{"formula": "Ni₆CuIn₅", "sg": "P-6m2, No. 187", "case": "Ni-site Pd, 1 in 18", "xc": "r²SCAN", "a-axis length [angstrom]": 5.186, "c [angstrom]": 8.516, "average distance from the dopant site to its 10 nearest neighbors [angstrom]": 2.659, "relative change in volume per atom [%]": 1.202}
{"formula": "ordered Mg₀.₅Cd₀.₅Se₀.₅Te₀.₅", "sg": "I2₁2₁2₁, No. 24", "xc": "MACE-MPA-0+D3(BJ) (machine-learned potential)", "E_form [eV atom⁻¹]": -0.73}
{"formula": "VSi₂", "sg": "P3₂12, No. 153", "case": "vanadium-site Pb, 1 in 9", "xc": "r²SCAN", "density of states within about 0.4 eV of the Fermi energy [states/eV per atom]": 0.416}
{"formula": "Mo4AsP3", "sg": "Pm", "xc": "r²SCAN", "density of states within about 0.4 eV of the Fermi energy [states/eV per atom]": 0.557, "G_Hill [GPa]": 111.3, "E_Hill [GPa]": 280.3, "enthalpy of mixing ΔH_mix from the Pnma end members MoAs and MoP [meV per atom]": 8.883, "Poisson's ratio (Voigt–Reuss–Hill average)": 0.259, "longitudinal sound speed in the polycrystalline material [km s⁻¹]": 6.692}